Calculations on Ta11Te4 (P2/m) (no spin) with r²SCAN yield a formation energy from the elements of -0.14 eV atom⁻¹.
With r²SCAN, we obtain for Cs3Au3Bi2 (R-3m) a crystallographic density Dx of 7.55 g/cm^3, an E_hull (compound itself excluded from the hull) of -20 meV atom⁻¹ and a crystal binding energy relative to isolated atoms of 2.58 eV atom⁻¹.